First-principles data

r2SCAN-D4//PBE0-D3(BJ) run on gas-phase reaction P(SiH3)Cl2 → PCl2 + SiH3 finished: bond dissociation enthalpy at 298 K = 231.4 kJ/mol
ωB97M-V//PBE0-D3(BJ) run on gas-phase reaction AlMe3(PMe3) → AlMe3 + PMe3 (remark: this method missed its lab check) finished: bond dissociation enthalpy at 298 K = 84.0 kJ/mol, reaction Gibbs energy, ΔrG, at T = 298 K and p = 1 bar = 37 kJ/mol, reaction Gibbs energy, ΔrG, at T = 500 K and p = 1 bar = 4 kJ/mol, reaction Gibbs energy, ΔrG, at T = 700 K and p = 1 bar = -27 kJ/mol
PBE0-D3(BJ) run on gas-phase reaction Si(OMe)3(acac) → Si(OMe)3 + acac, acac: acetylacetonato (remark: not checked against measurements) finished: bond dissociation enthalpy at 298 K = 413.3 kJ/mol, entropy of reaction at 298 K and 1 bar = 239 J/(mol K)
ωB97M(2)//PBE0-D3(BJ) run on gas-phase reaction InMe3(NMe3) → InMe3 + NMe3 (remark: this method missed its lab check) finished: bond dissociation enthalpy at 298 K = 83.9 kJ/mol
PBE0-D3(BJ) run on gas-phase reaction Ge(NH2)2(NMe2)2 → Ge(NH2)(NMe2)2 + NH2 (remark: not checked against measurements) finished: bond dissociation enthalpy at 298 K = 345.0 kJ/mol, entropy of reaction at 298 K and 1 bar = 175 J/(mol K)
PBE0-D3(BJ) run on gas-phase reaction ZnMe2(NHMe2) → ZnMe2 + HNMe2 (remark: not checked against measurements) finished: bond dissociation enthalpy at 298 K = 36.7 kJ/mol, entropy of reaction at 298 K and 1 bar = 134 J/(mol K)
PBE0-D3(BJ) run on gas-phase reaction NiCp(allyl) → NiCp + allyl (remark: not checked against measurements) finished: bond dissociation enthalpy at 298 K = 286.1 kJ/mol, entropy of reaction at 298 K and 1 bar = 196 J/(mol K)
ωB97M-V//PBE0-D3(BJ) run on the gas-phase reaction Ni(CO)3(NMe3) → Ni(CO)3 + NMe3 (remark: this method missed its lab check; unsure, as CCSD(T) disagrees) finished: bond dissociation enthalpy at 298 K = 66.0 kJ/mol, reaction Gibbs energy, ΔrG, at T = 298 K and p = 1 bar = 16 kJ/mol, reaction Gibbs energy, ΔrG, at T = 500 K and p = 1 bar = -21 kJ/mol, reaction Gibbs energy, ΔrG, at T = 700 K and p = 1 bar = -56 kJ/mol